Calculated properties

ruthenium aluminide (Pm-3m, no. 221), [111] tensile test at a constant confining pressure of 4 GPa, other stresses relaxed, stress and strain measured from the hydrostatically compressed state
functional: r2SCAN
remark: run without spin, though a magnetic state lies lower at the highest stress; past the first instability in r2SCAN
shortest Ru–Al bond length at peak stress among bonds present in the unstrained crystal: 2.52 Å
length of the longest original Ru–Al bond at the stress maximum: 3.02 Å
shortest Ru–Ru bond length at peak stress among bonds present in the unstrained crystal: 3.07 Å
max. Ru-Ru interatomic distance at max. stress (zero-strain neighbor list): 3.07 Å
shortest Al–Al bond length at peak stress among bonds present in the unstrained crystal: 3.07 Å
max. Al-Al interatomic distance at max. stress (zero-strain neighbor list): 3.07 Å